DFT results

- ordered LaHf0.5Zr0.5P2 (space group P2/m): r²SCAN density of states at the Fermi energy 0.38 per eV per atom
- RbTl2Np3O12 (rubidium thallium neptunium oxide) (space group R-3m): r²SCAN ΔE_f -2.34 eV atom⁻¹
- Nb2WO6 (niobium tungsten oxide) (space group P42/mnm): r2SCAN+U dE_g/dP 2.8 meV/GPa, theoretical band gap volume deformation potential -0.67 eV, theoretical derivative of the smallest direct gap with respect to ln V -1.22 eV, logarithmic derivative of the magnetic moment with respect to volume 0.49, inverse volume compressibility 242 GPa
- GdOS (space group Cmce): r²SCAN V_zz at the Gd nucleus 12.0 ×10²¹ V/m², Gd quadrupolar asymmetry parameter η_Q 0.54, absolute value of the nuclear quadrupole coupling constant of gadolinium 367 MHz, highest-frequency Gd NQR line 192 MHz, V_zz at the O nucleus 0.94 ×10²¹ V/m², O quadrupolar asymmetry parameter η_Q 0.83
- C16H13BrO2 (space group P21): r2SCAN+rVV10 bromine 4p occupation number per atom 5.0, barycentre of the filled part of the Br 4p band referenced to the valence band edge E_v -2.99 eV
- Ti3TaMn (space group C2/m): r²SCAN stiffness coefficient c46 -0.2 GPa
- RbPuNbO6 (rubidium plutonium niobium oxide) (space group C2): r2SCAN+U hull distance 82 meV/atom, density 4.98 g/cm3
- Bi5Al2O12 (bismuth aluminum oxide) (space group C2/m): r²SCAN DOS at E_F with SOC 0.31 per eV per atom